Crystal; Space group; System; Functional; Remark; E_f [eV]
Y4In2O; I4/mmm; neutral O vacancy, 35-atom cell, from the pure elements; DFT (PBEsol); -; 6.26
K₂ScSbTe₄; P2/m, No. 10; neutral Sc_Sb, 32-atom cell, from the pure elements; r2SCAN meta-GGA; -; -3.49
VNi₂Al; P4/mmm, No. 123; neutral Al_Ni, 32-atom cell, from the pure elements; DFT-LDA; doubtful: it includes the strain energy of another functional's geometry; 0.63
Hf₃ZrS₆Se₂; P3m1, No. 156; neutral V_S (site 3 of 6), 48-atom cell, from the pure elements; rVV10; -; 4.32
In₄Ga₂P₃As₃; Pm, No. 6; neutral In_Ga (next to 1 As and 3 P), 24-atom cell, from the pure elements; HSE06 hybrid DFT; doubtful: it includes the strain energy of another functional's geometry; 0.12
Ta₂NbSb; P4₂/mmc, No. 131; neutral Ta_Nb, 32-atom cell, from the pure elements; PET-MAD-S 1.6 (machine-learned potential); -; 0.24
InGa2AsSb2; P3m1; neutral As-on-Ga antisite (next to 4 Sb), 24-atom cell, from the pure elements; r2SCAN meta-GGA; -; 1.66
PdNi₇GeSi₇; Pm, No. 6; neutral V_Si (site 4 of 7), 32-atom cell, from the pure elements; HSE06 hybrid DFT; doubtful: it includes the strain energy of another functional's geometry; 1.70
WMo₂VSe₈; Pmm2, No. 25; neutral Moᵢ, 24-atom cell, from the pure elements; r²SCAN-L; doubtful: it includes the strain energy of another functional's geometry; 1.75
CaNi3O4; Pm-3n; neutral O vacancy, 32-atom cell, from the pure elements; r2SCAN meta-GGA; -; 4.48
Al₂AsSb; Pmm2, No. 25; neutral Al_As (site 2 of 2), 48-atom cell, from the pure elements; r2SCAN meta-GGA; doubtful; 3.66
AgSn2; I4/mmm; neutral Sn-on-Ag antisite, 27-atom cell, Ag-rich; r2SCAN meta-GGA; -; 0.15
ZnPSeS₂; -; neutral Se_S in a sheet, 30-atom cell, from the pure elements; r2SCAN meta-GGA; -; 0.30
KAgRuF₆; P312, No. 149; neutral Agᵢ, 27-atom cell, from the pure elements; HSE06 hybrid DFT; doubtful: it includes the strain energy of another functional's geometry; 1.24
Pt₅In₂; Cccm, No. 66; neutral In_Pt (site 1 of 3), 28-atom cell, Pt-rich; SevenNet-0 (machine-learned potential); -; 0.86
Pb3TeO4I2; C2; neutral Pb vacancy (site 3 of 3), 30-atom cell, from the pure elements; r²SCAN-L; doubtful: it includes the strain energy of another functional's geometry; 4.22
BaCuSi; P4/nmm; neutral H interstitial, 24-atom cell, from the pure elements; MACE-MPA-0 (machine-learned potential); -; -0.49
SrAlVO₅; C2/c, No. 15; neutral antisite vanadium on the strontium sublattice, 32-atom cell, from the pure elements; DFT-LDA; doubtful: it includes the strain energy of another functional's geometry; 5.21
Zr7In; Fm-3m; neutral Zr vacancy (next to 2 In and 10 Zr), 32-atom cell, In-rich; DFT (PBEsol); -; 2.11
ZnN₆; C2, No. 5; neutral V_N (site 6 of 8), 42-atom cell, Zn-rich; SCAN+rVV10; doubtful: it includes the strain energy of another functional's geometry; 0.51
In₇GaAs₇Sb; Cm, No. 8; neutral V_In (site 4 of 5), 32-atom cell, from the pure elements; DFT (PBEsol); -; 2.85
Mo₃VS₄Te₄; Imm2, No. 44; neutral Vac_Te (next to 1 Mo and 2 V), 24-atom cell, from the pure elements; r²SCAN+rVV10; doubtful: it includes the strain energy of another functional's geometry; 2.13
SiGe; R3m; neutral Si-on-Ge antisite (site 4 of 8), 48-atom cell, Si-rich; DFT (PBEsol); -; 0.01
Y₃PdNiCuAl₃; P3, No. 143; neutral Ni_Al, 27-atom cell, from the pure elements; MACE-MPA-0 (machine-learned potential); -; 0.93